With HSE06 on r²SCAN geometries, we obtain for an O atom (bonded to 3 In and 1 Zn; 3.36 Å from the defect) at an O vacancy holding one H (charge +1; as H on metal; the missing O was bonded to 1 In, 1 Ga and 2 Zn; nearest metals Ga at 1.9 Å, Zn at 2.1 Å, Zn at 2.5 Å, In at 2.6 Å and Ga at 3.5 Å) in a-InGaZnO4 (cooling rate 3 K/ps) (remark: such values missed their lab check; a learned potential made the glass; the sign means little, as η is near 1) a ¹⁷O quadrupolar coupling constant C_Q of -2.36 MHz.